{"compound": "a-In–Ga–Zn–O with cation ratio In:Ga:Zn = 1:3:2", "system": "In atom (neighbours O at 2.05, 2.10 and 2.20 Å; H at 1.79 and 1.99 Å; nearest metal Zn at 3.08 Å; 1.58 Å from the defect) at an O vacancy holding two H (charge 0; as two H on metals; the missing O was bonded to 2 In, 1 Ga and 1 Zn; nearest metals In at 1.6 Å, Ga at 1.8 Å, Zn at 2.7 Å, In at 3.3 Å and Ga at 3.8 Å)", "method": "DFT-r2SCAN", "remark": "not checked against measurements; a learned potential made the glass; the structure isn't a minimum in HSE06; includes a lasting rearrangement of the glass; with the core hole its sign may differ", "ΔEB(In 1s, initial state) with respect to the pristine-film In average [eV]": 0.55, "initial-state In 1s core-level shift (CLS) from the same atom's binding energy in the pristine structure [eV]": 0.23}
{"compound": "N-for-O substitution at the (010)-plane 180° ferroelectric domain wall in o-phase (Pca2_1) Hf0.5Zr0.5O2", "system": "with the tetragonal pattern reversed and the polar layers in register, which is locally Pbca, cations ordered in planes that alternate along c, at +1% biaxial strain across the polar axis, charge -1, defect at (0.25, 0.75, 0.25) of the non-polar parent's cell, 3-fold O site, one defect per 53 Å² of wall", "method": "r2SCAN+rVV10", "smallest N bond length, most stable domain-wall configuration [Å]": 2.02, "QB(N), lowest-energy site at the wall [e]": -1.69, "shortest nitrogen bond in the energetically preferred domain [Å]": 2.01, "QTAIM (Bader) net charge of N in its favored domain [e]": -1.69}
{"compound": "Nb6 cluster adsorbed on monolayer WSe2", "system": "no chemical reaction with the support", "method": "rev-vdW-DF2", "remark": "the same calculation in r2SCAN+rVV10 missed its lab check", "energy of the heaped or upright form less the flat-lying form [eV]": -2.07}
{"compound": "zinc-blende Si0.5Ge0.5", "system": "V_Si-B_Si complex, an ordered alloy, charge -1, spin 1, about Cs symmetry, nucleus: Si with 4 Ge at 2.40 to 2.42 Å, 2.42 Å from the atom with the most spin, mean of 2 alike", "method": "DD-PBE0 on HSE06 geometries", "spin density integrated over the atom's Voronoi cell [electrons]": 0.057}
{"compound": "melt-quenched amorphous InGaZnO4 (quench rate 270 K/ps)", "system": "Ga atom (neighbours O at 1.85, 1.90, 1.97 and 2.02 Å; H at 1.72 Å; nearest metal Ga at 2.88 Å; 1.72 Å from the defect) at interstitial H (charge -1; as H on metal; nearest metals Ga at 1.7 Å, In at 2.0 Å, In at 2.7 Å, Ga at 3.1 Å and Ga at 3.1 Å)", "method": "HSE06 on r2SCAN geometries", "remark": "such values missed their lab check; a learned potential made the glass; usually not the lowest form at this charge", "⁷¹Ga quadrupolar coupling constant C_Q [MHz]": 6.3, "electric field gradient asymmetry parameter": 0.65}
{"compound": "sapphire (aluminum(III) oxide)", "system": "Al_i center, charge 0, spin 1/2, about C3 symmetry, nucleus: Al with 3 O at 1.81 Å, part of the defect and with the most spin", "method": "DFT-HSE06", "remark": "the state is in doubt; the isotropic part lacks core polarization", "isotropic component of the aluminum-27 hyperfine interaction [MHz]": 714, "b(²⁷Al) = (A∥ − A_iso)/2 [MHz]": 36.4}
{"compound": "clean (10-10) facet of GaN", "system": "etch step (*N)2(*NCl)GaCl → the surface without it + GaCl(g) (GaCl leaving; once the site has reacted with 1 Cl2), simulation cell of 0.99 nm²", "method": "HSE06-D3(BJ)//r2SCAN+rVV10", "computed Eg of the thin slab before reaction, surface states included [eV]": 2.86, "position of the slab's highest filled level prior to reaction, with the vacuum level set to zero [eV]": -6.86, "E_LUMO − E_vac of the slab before reaction [eV]": -3.99, "computed thin-slab band gap including surface states after the reaction step and removal of any gaseous product [eV]": 0.96, "highest occupied orbital energy ε_HOMO of the slab relative to E_vac (post-step, any volatile product removed) [eV]": -6.29, "lowest unoccupied orbital energy ε_LUMO of the slab relative to E_vac (post-step, any volatile product removed) [eV]": -5.33}
{"compound": "reaction W(C6H6)2⁺(g) → W(C6H6)⁺(g) + C6H6(g)", "method": "ωB97M-V//ωB97X-D3(BJ)", "remark": "not checked against measurements", "dissociation energy D_0 [eV]": 4.79}
{"compound": "NbF2 adsorbed on the Si-terminated NbSi2(10-12) surface", "method": "optB88-vdW//rev-vdW-DF2", "remark": "the same calculation in rev-vdW-DF2 missed its lab check; the surface itself rearranges", "reaction energy of formation from solid niobium, gaseous HF and gaseous H2 [eV]": -2.90}
{"compound": "bare Pt(111)", "system": "reaction MoCl5 → MoCl4* + Cl* at a full inhibitor layer of acetylacetone (enol) (bound by Hacac → C5H7O2* + ½ H2; 2.4 per nm²), 1.67 nm² cell, gas at 10 Pa", "method": "transition-state theory on rev-vdW-DF2//r2SCAN+rVV10", "remark": "not checked against measurements; a higher saddle may lie on the way; a surface atom is drawn up, over an unknown barrier; an unconfirmed saddle; the inhibitors move aside, over an unknown barrier; with estimated vibrations", "decadic logarithm of the rate coefficient in s⁻¹ for reaction out of the adsorbed state at 400 °C": -2.2}
{"compound": "clean Si(001)-(2×1) surface", "system": "band of the Si-H stretch of SiH bonded to two Cl and Ge (one mode per cell) at the reacting site after the step SiH2Cl2(g) → SiHCl2* + H* (at the two atoms of one dimer (bare Ge and bare Ge)), in-plane cell area of 2.4 nm²", "method": "DFT-PBEsol", "remark": "the product may have lower forms", "ν̃_harm [cm-1]": 2137}
{"compound": "Ga vacancy with added H near the interface of amorphous SiO2 on amorphous InGaZnO4 (model 2)", "system": "depth in a-InGaZnO4 = 2.4 Å, relative to interface 1", "method": "DFT-HSE06", "remark": "one site in one model; a metastable level; the glass itself may hold the carrier; the defect moves or rebonds away from this site; includes a wider rearrangement of the stack; its depth differs with its charge; this method missed its lab check", "Fermi level above the amorphous InGaZnO4 VBM at which charge states 0 and -1 have equal formation energy [eV]": 2.47}
{"compound": "the reaction C2H4* → CH2CH* + H* on Co/Si-terminated CoSi(100)", "method": "r2SCAN+rVV10//rev-vdW-DF2", "remark": "not checked against measurements; the slab's lower magnetic state isn't used", "ΔE_rxn (species adsorbed separately) [eV]": 0.09}
{"compound": "(0001) plane of low quartz (α-SiO2) with a silanol number of 9.7 OH/nm² (all geminal)", "system": "ordered monolayer of the silanetriol C12H12O3Si (O-H* + R-Si(OH)3 → O-Si(OH)2R* + H2O, R = biphenyl-4-yl), 4.87 × 10¹⁴ molecules/cm², 2 per cell", "method": "rev-vdW-DF2", "remark": "this kind of calculation missed its lab check; the silanes aren't cross-linked; includes a rearrangement of the surface", "d_SAM (top uncoated-surface atom to top adsorbate atom, excl. H) [Å]": 10.2}
{"compound": "vapor-phase oxidative addition (OA) step Co(CO)3 + HCl → CoHCl(CO)3", "method": "ωB97M-V//ωB97X-D3(BJ)", "Eckart-barrier tunneling enhancement factor at the highest saddle point at 100 °C": 1, "Eckart-barrier tunneling enhancement factor at the highest saddle point at 200 °C": 1, "Eckart-barrier tunneling enhancement factor at the highest saddle point at 300 °C": 1, "Eckart-barrier tunneling enhancement factor at the highest saddle point at 400 °C": 1}
{"compound": "gaseous SrCl", "system": "name: strontium monochloride", "method": "ωB97X-D3(BJ)", "ZPE [eV]": 0.020, "harmonic wavenumber (ωe) [cm-1]": 319}
{"compound": "Pd5Ga3", "space_group": "Pbam", "system": "r2SCAN structure, axes c < a < b", "method": "PBEsol + Boltzmann transport with a constant mean free path", "remark": "the same calculation in r2SCAN missed its lab check; a component's sign depends on the scattering that is assumed", "ordinary low-field Hall coefficient RH for B ∥ a at 295 K (negative for electrons) [×10⁻¹⁰ m³/C]": -2.61, "ordinary Hall coefficient R0 at 295 K in a weak field parallel to b (negative for electron-like carriers) [×10⁻¹⁰ m³/C]": -4.36, "low-field ordinary RH (295 K, H ∥ c) [×10⁻¹⁰ m³/C]": -4.19, "directionally averaged low-field Hall coefficient R0 at T = 295 K [×10⁻¹⁰ m³/C]": -3.72}
{"compound": "Si(OH)3–OSi(OH)3 + H2O (aqueous Si–O cleavage, SiO2 cluster model)", "system": "model with 3 extra explicit waters, reacting associatively in pure water", "method": "LC-ωPBE-D3(BJ)/SMD//B3LYP-D4", "remark": "this method missed its lab check", "ΔG‡(25 °C, largest rise from reactants or any earlier minimum) [kJ/mol]": 78.9, "decadic logarithm of the Eyring–Polanyi rate per bond in s⁻¹ at 25 °C in neat water": -1.0}
{"compound": "solution-phase reaction H2O2 + Ge(OH)2(SiH3)2 → H2O + Ge(OH)2(SiH3)(OSiH3) (solvent: water)", "system": "undissociated solutes at 1 mol L⁻¹ in pure water, no explicit solvent molecules", "method": "ωB97M-V/SMD//B3LYP-D4", "remark": "checked against only a few measurements", "ΔrG(25 °C) [kJ/mol]": -456.6, "electronic reaction energy [kJ/mol]": -472.5}
{"compound": "the aqueous cleavage of the Si-Cl bond of SiCl2(OH)-Cl by acid hydrolysis with H3O⁺", "system": "3 further explicit waters, etchant at 1 mol/L, associative path", "method": "PBE0-D3(BJ)/SMD//B3LYP-D4", "remark": "this method missed its lab check; the change with temperature is unreliable; probably too high, as the hydronium must stay beside the bond", "log₁₀(k_TST/s⁻¹) per bond (80 °C, [etchant] = 1 M)": 0.5, "log₁₀(k_TST/s⁻¹) per bond (160 °C, [etchant] = 1 M)": 0.9}
{"compound": "amorphous Si3N4 with 4.3 NH2 and 4.3 NH per nm²", "system": "reaction Mo(CO)6 → Mo(CO)5* + CO at a full inhibitor layer of pivalic acid (bound by tBuCOOH + NH2* → C5H9O2* + NH3; 3.4 per nm²), 1.16 nm² cell, gas at 10 Pa", "method": "transition-state theory on optB88-vdW//r2SCAN+rVV10", "remark": "not checked against measurements; from a constrained structure, not a true saddle; its edge-sharing tetrahedra may be unusually reactive; one patch of a glass that a learned potential made; the slab has a lower form; with estimated vibrations", "decadic logarithm of the rate coefficient in s⁻¹ for reaction out of the adsorbed state at 250 °C": -45.7}
{"compound": "the gas-phase reaction Ti(iBu)(NMe2)3 → TiH(NMe2)3 + Me2C=CH2", "method": "r2SCAN-D4//PBE0-D3(BJ)", "remark": "not checked against measurements", "ΔH(298 K) of reaction [kJ/mol]": 104.7}
{"compound": "a-In–Ga–Zn–O with cation ratio In:Ga:Zn = 2:1:2", "system": "O atom (bonded to 2 In, 1 Ga and 1 Zn; 2.75 Å from the defect) at an O vacancy (charge 0; the missing O was bonded to 1 In and 2 Ga; nearest metals Ga at 1.6 Å, Ga at 1.6 Å, In at 2.7 Å, Ga at 3.2 Å and Zn at 3.3 Å)", "method": "HSE06 on r2SCAN geometries", "remark": "such values missed their lab check; a learned potential made the glass", "electric quadrupole coupling constant C_Q of the O-17 nucleus [MHz]": -2.05}
{"compound": "zinc telluride", "space_group": "#216", "system": "W_Zn center", "method": "DFT-HSE06", "r_min(W–Te), charge state q = -1 [Å]": 2.71, "displacement of W from the lattice site in charge state -1 [Å]": 0.05}
{"compound": "free-standing HfO2 slab (parent phase: polar orthorhombic Pca21, orientation: (011), cation layers: 8)", "system": "polar c axis, 3 O replaced with F (2 F per O) on each face of a 37 Å² surface cell", "method": "r2SCAN+rVV10", "remark": "not checked against measurements", "average bond length d_avg of O coordinated to 3 metal atoms at the surface with positive polarization charge [Å]": 2.09, "mean net Bader charge of O coordinated to 3 metal atoms at the positive polar face [e]": -1.29}
{"compound": "reaction of adsorbed cyclo[C(CHCH)CHCHCHCHCH] with adsorbed O to adsorbed cyclo[C(CHC)CHCHCHCHCH] and OH on Ru(10-15)", "method": "RPBE//rev-vdW-DF2", "remark": "not checked against measurements", "ΔE_rxn (species adsorbed separately) [eV]": -0.04}
{"compound": "gaseous CrO2HEt", "system": "name: ethylhydridodioxochromium", "method": "ωB97M-V//ωB97X-D3(BJ)", "remark": "not checked against measurements; the double hybrid and the other functionals disagree", "vertical IP [eV]": 10.59}
{"compound": "the aqueous conversion of [Ga(C4H4O6)(H2O)4]⁺ (octahedral, singlet, ligand bound by 1 alcohol O and 1 carboxyl O, protonated at alcohol O and carboxyl O) to [Ga(C4H4O6)(H2O)3]⁺ (octahedral, singlet, ligand bound by 1 alcohol OH and 2 carboxyl O, protonated at alcohol O and coordinated alcohol O)", "system": "balanced by liquid water; ligand, in any protonation state: L-tartrate", "method": "PBE0-D3(BJ)/SMD//B3LYP-D4 with no outer waters", "remark": "not checked against measurements", "Gibbs energy change under standard-state conditions at 25 °C [kJ/mol]": 3.5}
{"compound": "nickel monophosphide", "space_group": "#61", "system": "crystal structure from r2SCAN, cell edges a, c, b in order of increasing length", "method": "DFT-r2SCAN", "a-axis ρ₀λ figure of merit in the constant-mean-free-path approximation [×10⁻¹⁶ Ω m²]": 28.8, "ρλ along the b axis at constant λ [×10⁻¹⁶ Ω m²]": 23.2, "product of bulk resistivity and electron mean free path for current along c, with constant mean free path [×10⁻¹⁶ Ω m²]": 28.1, "product of bulk resistivity and electron mean free path ρ0λ (constant λ, conductivity averaged over directions) [×10⁻¹⁶ Ω m²]": 26.4}
{"compound": "gaseous Ni(CO)3(NH3)", "system": "name: amminetricarbonylnickel", "method": "ωB97M-V//ωB97X-D3(BJ)", "Ni 3d component of the MO emptied upon vertical ionization [%]": 75, "C 2p component of the MO emptied upon vertical ionization [%]": 10, "O 2p component of the MO emptied upon vertical ionization [%]": 6, "C 2s component of the MO emptied upon vertical ionization [%]": 5, "root-mean-square radius of the orbital emptied on vertical ionisation [Å]": 1.2}
{"compound": "rhombohedral InGaZnO4 (R3m) with W substituting for 25% of the Zn (3.1×10²¹ dopants per cm³)", "system": "crystalline, Ga and Zn in distinct layers, ordered neutral dopants, lattice constants fixed at pristine r2SCAN values, dopant site symmetry m, SOC neglected", "method": "HSE06 on r2SCAN geometries", "remark": "not checked against measurements; another form is close in energy, and other methods may prefer it; the Fermi level is uncertain", "Fermi level position above the CBM [eV]": 2.304}
{"compound": "tantalum heminitride", "space_group": "#162", "system": "Co diffusion via vacancies, Ta-site species + V_Ta pair, chemical-potential range cut off by elemental precipitation or spontaneous vacancies, stability against other compounds not imposed", "method": "DFT-r2SCAN", "remark": "this method missed its lab check; a lower path may be missing; diffusion in real samples may be far faster", "diffusion activation energy at the equilibrium vacancy concentration under Ta-rich conditions [eV]": 5.43, "diffusion activation energy at the equilibrium vacancy concentration under N-rich conditions [eV]": 3.89}